DFT results

When interstitial Al in Al2Se3 (space group Cc) (in the growth that favours it most) is calculated with r2SCAN+rVV10 with HSE06 band edges, the formation energy with Fermi level at valence band top (charge +3) is -2.48 eV, the formation energy with Fermi level at valence band top (charge +2) is -1.01 eV, the formation energy with Fermi level at valence band top (charge +1) is 0.06 eV, the formation energy with Fermi level at valence band top (charge 0) is 2.67 eV and the formation energy with Fermi level at valence band top (charge -1) is 5.35 eV.

When nitrogen on the selenium site (NSe) in Ag1 Ba1 F1 Se1 (space group P4/nmm, no. 129) is calculated with HSE06, the transition level above valence band (+1/0) is 0.30 eV, the transition level below conduction band (+1/0) is 1.97 eV, the transition level above valence band (0/-1) is 1.22 eV and the transition level below conduction band (0/-1) is 1.05 eV.